Simulation summary

A substitutional Si impurity at the Mo site in MoN [P3m1, trigonal] (1 out of 18) was studied in DFT-r2SCAN, where its density of states within about 0.4 eV of the Fermi level equals 0.507 states/eV per atom.

the Ti2Ta2NbRu5 (110) surface [P4/mmm, tetragonal] (8.6 Å thin film) was studied in DFT-HSE06, where its calculated band gap equals 0.0 eV.

Within DFT-r2SCAN, TaNb7AsP7 [P2, monoclinic] is found to have a density of states within about 0.4 eV of the Fermi level of 0.225 states/eV per atom.

Ba2Sr2SiGe [P-4m2] was studied in PET-MAD-S 1.6 (machine-learned potential), where its volume equals 40 Å³/atom.

In the lab, undoped CoAsS (cobaltite, Pca21) shows a band gap of 0.6 eV (298 K). Ge substituting for As in CoAsS [Pca21] (1 in 8) was studied in DFT-HSE06, where its calculated widest gap near the Fermi level equals 1.433 eV and its calculated gap between filled and empty levels equals 0.000 eV.

the Ti2CrZn (110) surface [P4/mmm, tetragonal] (8.7 Å thin film) was studied in DFT-PBEsol, where its work function equals 4.5 eV.

Within MACE-MPA-0 (machine-learned potential), Ba2PtNi [R3m, rhombohedral] is found to have a volume of 37 Å³/atom.

Within PET-MAD-S 1.6 (machine-learned potential), the (100) surface of Nb6PtGa [I4/mmm] (7.1 Å film) is found to have a surface energy of 2.2 J/m2.

Within SCAN, Bi3Sb3Te8 [C2/m] (remark: doubtful: it includes the strain energy of another functional's geometry) is found to have a formation energy of -0.1 eV/atom.

the In5N3As2 (11-20) surface [R-3m, rhombohedral] (5.2 Å thin film) was studied in HSE12s, where its calculated smallest direct gap equals 0.237 eV.

CaCuAl [Pnma, orthorhombic] was studied in DFT-PBEsol (remark: without LO-TO splitting), where its highest zone-center phonon frequency equals 268 cm-1.

A substitutional Fe impurity at the B site in Mg3BN3 [P63/mmc, hexagonal] (1 out of 8) was studied in DFT-r2SCAN, where its net spin moment of the cell equals 1 μB and its largest spin moment on one atom equals 0.135 μB.

CdInPSe [R3m, rhombohedral] was studied in EV93, where its hole mass (harmonic mean over directions) equals 0.226 m_e.

A neutral Fe-on-Ni antisite defect (next to 8 Fe and 4 Ni) in Fe5Ni3 [Cmmm, orthorhombic] (32-atom supercell, Ni-rich conditions) was studied in DFT-r2SCAN (remark: doubtful: it relaxed to a cell whose proportions differ from the given one's by over 8%), where its formation energy equals 0.5 eV.

A substitutional Al impurity at the Hg site (site 2 of 2) in ordered Hg0.75Zn0.25Se [I-42m, tetragonal] (1 out of 12) was studied in DFT-HSE06, where its substitution energy equals -0.8 eV.

the Ag4In5 (100) surface [C2/m, monoclinic] (5.0 Å thin film) was studied in DFT-PBEsol, where its surface energy equals 0.7 J/m2.

Within DFT-r2SCAN, the neutral Li interstitial in CsLaIn2Br6 [R3, rhombohedral] (40 atoms/cell) is found to have a calculated widest gap near the Fermi level of 2.992 eV and a calculated gap between filled and empty levels of 0.000 eV.

Fe5AlSi4 [P4/mmm] was studied in HSE12s, where its density of states within about 0.2 eV of the Fermi level equals 0.129 states/eV per atom.

the K2CdSnS4 (001) surface [I-42m, tetragonal] (13.4 Å thin film) was studied in HSE12s, where its calculated smallest direct gap equals 1.127 eV.

Zr6MoWN12 [Cm, monoclinic] was studied in DFT-r2SCAN, where its mean electron effective mass equals 0.95 m_e.

the Ba2Zn2Al (010) surface [C2/m, monoclinic] (9.9 Å thin film) was studied in r2SCAN+SOC, where its work function equals 2.5 eV.

Within DFT-r2SCAN, As substituting for O (site 1 of 4) in Ba2MgO3 [C2/c] (1 in 12) is found to have a substitution energy of 5.9 eV.

Au2HgSiSTe2Se [Cm, monoclinic] was studied in DFT-PBEsol (remark: doubtful: the cell and its end members may not have kept one structure), where its energy of mixing from Au2HgSiSSe3 and Au2HgSiSTe3 in the Cm structure equals 6.464 meV/atom.

A substitutional Ni impurity at the Co site (site 1 of 7) in Co7Ag5Cu2 [P3m1, trigonal] (with 14.3% nickel) was studied in DFT-r2SCAN, where its lattice constant a equals 2.670 Å, its lattice constant c equals 30.30 Å, its mean distance from the doped site to its 12 nearest neighbours equals 2.633 Å and its change in volume per atom equals 0.003 %.